crystal & symmetry & case & functional & remark & result \\
\hline
bare Ge(100) in the p(2×2) buckled-dimer reconstruction & - & surface Ge atom (bonded to H and 3 Ge; 0.4 Å below the adsorbate-free surface's top heavy atom) beside reacted HBr (split into Br (on Ge) and H (on Ge)), adsorbate coverage of 0.78 per nm² & r²SCAN ΔSCF on r²SCAN+rVV10 geometries & its lab check passed, but had no case like this; a 3p hole stands in for the 3d one; other products may be lower & Ge 3d5/2 core ionization energy (relative to the vacuum level of the surface with no adsorbate, calibrated using one experimental peak) 34.00 eV; Ge 3d5/2 relative binding energy (substrate line set to zero) 0.20 eV; initial-state contribution to the Ge 3d5/2 core-level shift relative to the substrate peak 0.03 eV; final-state term of ΔE$_B$(Ge 3d5/2) relative to the substrate peak 0.17 eV \\
interstitially dissolved hydrogen at the asymmetric 70° boundary between (10 $\bar{6}$ $\bar{4}$ 1) and (8 $\bar{6}$ $\bar{2}$ $\bar{9}$) facing planes in hcp ruthenium & - & rank 102 among 112 sites, lowest MLIP energy first, solute density 0.99 nm⁻² & LAK + Landauer transport & the same calculation in r2SCAN missed its lab check on pure metals' clean boundaries & increase in resistance-area product over the clean boundary 0.061 fΩ m²; resistance–area product (RA) 0.826 fΩ m²; R̄ (incident from (10 $\bar{6}$ $\bar{4}$ 1) grain) 53.8 %; R̄ (incident from (8 $\bar{6}$ $\bar{2}$ $\bar{9}$) grain) 59.4 %; Landauer conductance per unit cross-sectional area 0.6855 ×10¹⁵ S/m² \\
diamond cubic Si & - & Ge–Si complex ($\mathrm{Ge_{Si}}$–$\mathrm{Si_{i}}$), charge -1, spin 1/2, about Cs symmetry, nucleus: Si with 4 Si at 2.34 to 2.36 Å, 5.05 Å from the atom with the most spin, mean of 2 alike & DD-PBE0 on HSE06 geometries & probably depends on the cell's size; sensitive to the k-mesh; the isotropic part lacks core polarization & isotropic part of the ²⁹Si hyperfine tensor -38.6 MHz; ²⁹Si anisotropic hyperfine parameter b (with A∥ = a + 2b) -0.37 MHz \\
ordered Hf$_{0.5}$Zr$_{0.5}$O$_2$ & #7 & Ga–vacancy complex ($\mathrm{Ga_{Hf}}$–$\mathrm{v_{O}}$), polar orthorhombic phase, Hf and Zr in alternate (001) planes, charge -1, on the O site with 2 Hf at 2.04 to 2.14 Å and 1 Zr at 2.17 Å, atom: Hf with 6 O at 2.01 to 2.24 Å, 2.2 Å from the defect & r²SCAN ΔSCF & such values missed their lab check, which had only other elements; the frozen core may make Hf's shifts 10 to 20% too large & ΔBE(Hf 4f) vs. defect-free bulk -0.20 eV; initial-state term of ΔE$_B$(Hf 4f) (defective minus perfect crystal) -0.01 eV; core-hole screening component of the hafnium 4f XPS chemical shift vs. the defect-free crystal -0.19 eV \\